First-principles data

compound & symmetry & system & method & remark & cell volume per atom [Å^3/atom] \\
\hline
Ti4AuZn3 & P4/mmm & - & SevenNet-l3i5 (machine-learned potential) & - & 16 \\
RuIrNi$_3$Al$_5$ & P$\bar{1}$, triclinic & ordered, space group P$\bar{1}$, 67% unlike pairs & PET-OMat-S (machine-learned potential) & - & 14 \\
Zr$_3$AlN & Cmcm, orthorhombic & under uniaxial strain of +2% in the [010] direction & DFT (PBEsol) & - & 17 \\
CuMoSe4 & P-1 & P-1 order with 67% unlike pairs & r2SCAN meta-GGA & doubtful: a label or description may not fit the structure that was computed & 20 \\